Computed values

r2SCAN meta-GGA run on amorphous In-Ga-Zn oxide (In:Ga:Zn = 2:1:1), Zn atom (bonded to 4 O; 3.78 Å from the defect) at an O vacancy holding one H (charge +1; as H on metal; the missing O was bonded to 1 In, 1 Ga and 1 Zn; nearest metals Zn at 1.7 Å, In at 2.1 Å, Ga at 2.5 Å, Ga at 3.0 Å and Zn at 3.6 Å) (remark: such values missed their lab check; a learned potential made the glass; includes a lasting rearrangement of the glass) finished: C_Q (e²qQ/h) of ⁶⁷Zn = -20.1 MHz, EFG asymmetry parameter η = 0.78